Crystal; Symmetry; System; Functional; Remark; Surface formation energy [J m-2]
(101) CaCo2Sn2 surface; No. 139; 11.7-Å-thick slab; r2SCAN; -; 1.3
(111) Cs2CeCl6 surface; No. 225; 18.3-Å-thick slab; optB88-vdW; -; 0.2
ScMoB2; Amm2; (010) surface, 8.1 Å film; MACE-MPA-0 (machine-learned potential); -; 2.9
(11-20) K3Cl2I surface; No. 164; 9.2-Å-thick slab; r2SCAN; -; 0.2
(010) LiSeAsS surface; No. 8; 10.6-Å-thick slab; PBEsol; -; 0.2
(010) Hf2ZrIn3 surface; No. 65; 19.7-Å-thick slab; MACE-MPA-0 (machine-learned potential); -; 1.3
(010) ordered Hf0.5Zr0.5Ge surface; No. 26; 5.3-Å-thick slab; HSE06; doubtful: it includes the strain energy of another functional's geometry; 2.2
(11-20) IrCu3Al6 surface; No. 156; 8.3-Å-thick slab; HSE06; doubtful: it includes the strain energy of another functional's geometry; 1.4